DFT results

4H-SiC [P63mc], silicon-site aluminum, 4H polytype, charge 0, spin 1/2, on the hexagonal site of Si, about C1 symmetry, nucleus: C with 4 Si at 1.89 to 1.90 Å, 6.25 Å from the atom with the most spin; DD-PBE0 on HSE06 geometries (remark: the cell is far too small for this state; sensitive to the k-mesh; rough, as it's sensitive to the k-mesh); isotropic ¹³C hyperfine coupling constant: 2.91 MHz; anisotropic ¹³C HFC A_aniso (A∥ = A_iso + 2A_aniso): 4.86 MHz
HfSiO4 [I41/amd], hafnium-site tin, charge +1, spin 1/2, about C1 symmetry, nucleus: Si with 4 O at 1.60 to 1.66 Å, 1.66 Å from the atom with the most spin; DD-PBE0 on HSE06 geometries; integrated spin magnetization in the atom's Voronoi volume: -0.006 electrons